First-principles data

Within DFT-LDA, a (11-20) slab of SnAg3Mg4 (No. 166) (7.1 Å slab) is found to have a density of states within about 0.2 eV of the Fermi level of 0.286 states/eV per atom.

Au4Er (No. 87) was studied in PBEsol+U, where its net magnetic moment equals 0.61 μB per atom.

Within r2SCAN meta-GGA, F replacing N (FN) (next to 3 Hf and 3 Zr) in ordered Hf0.375Zr0.625N (No. 166) (1 of 16 replaced) is found to have a substitution energy of 0.76 eV.

Within PBEsol+D3(BJ), In substituting for Zn in Cu2ZnSiSe2Te2 (C2) (16.7% In) is found to have a calculated widest gap near the Fermi level of 0.228 eV and a calculated gap between filled and empty levels of 0.000 eV.

Sn replacing Bi (SnBi) (site 2 of 2) in BiSr3O6 (No. 148) (1 of 4 replaced) was studied in HSE06 hybrid DFT (remark: doubtful: it includes the strain energy of another functional's geometry), where its substitution energy equals 0.20 eV.

A (001) slab of ordered Sn0.5Ge0.5O2 (No. 12) (14.8 Å slab) was studied in SevenNet-0+D3(BJ) (machine-learned potential), where its surface energy equals 0.60 J/m².

Within DFT-LDA, a (100) slab of RhNb (No. 51) (13.6 Å slab) is found to have a work function of 4.54 eV.

Cd substituting for Al in Y3AlC3 (Pmma) (1 in 4) was studied in DFT (PBEsol), where its density of states within about 0.4 eV of the Fermi level equals 0.320 states/eV per atom.

Within HISS, Br replacing N (BrN) in WC-type molybdenum mononitride (No. 187) (12.5% Br-doped) is found to have a density of states within about 0.4 eV of the Fermi level of 0.259 states/eV per atom.

A (11-20) slab of AlWN2 (No. 156) (6.0 Å slab) was studied in r2SCAN meta-GGA, where its electron affinity equals 3.67 eV.

Sr replacing Ba (SrBa) in RuTiBa2O6 (No. 139) (1 of 6 replaced) was studied in PET-OMat-S (machine-learned potential), where its substitution energy equals -0.27 eV.

Within MACE-MPA-0 (machine-learned potential), a (100) slab of BiCuS2 (No. 43) (7.6 Å slab) is found to have a surface energy of 0.10 J/m².